MgMnGe in P4/nmm, No. 129 | WC | magnetic moment 0.67 μB per atom
LaFeNi4 in P-6m2, No. 187 | RPBE | magnetic moment 0.63 μB per atom
CeB6 in Pm-3m, No. 221, -0.5% strain applied along the [111] axis | DFT (LDA) | magnetic moment 0.09 μB per atom
In4V2O7 in P-3m1, No. 164 | DFT-r2SCAN | magnetic moment 0.00 μB per atom
BaAgCoF6 in Cc, No. 9 | PBE+U | magnetic moment 0.44 μB per atom
Ti2Cr2AlN3 in P6_3mc, No. 186, -1.5% isotropic strain within the (0001) plane | DFT-PBE (remark: doubtful: a reported test of magnetic order or of stability may not show what is said of it) | magnetic moment 0.47 μB per atom
Mn2AsCl in P4mm, No. 99, shear strain of +4.5% between the [110] and [001] directions | DFT (LDA) | magnetic moment 0.00 μB per atom
MnMoGe2 in P2_1, No. 4, +1% isotropic strain within the (001) plane | DFT-PBE | magnetic moment 0.64 μB per atom
Li2InFeO4 in I-4m2, No. 119, shear strain of +3.6% between the [100] and [001] directions | DFT-PBE | magnetic moment 0.51 μB per atom
Sr2VPtO6 in P4/mmm, No. 123 | DFT-PBE | magnetic moment 0.02 μB per atom
RbAg2FeO3 in Pnma | DFT-r2SCAN | magnetic moment 0.00 μB per atom
MnRhCd2 in Fm-3m, No. 225, at p = 1.5 GPa | LDA (VWN) | magnetic moment 0.91 μB per atom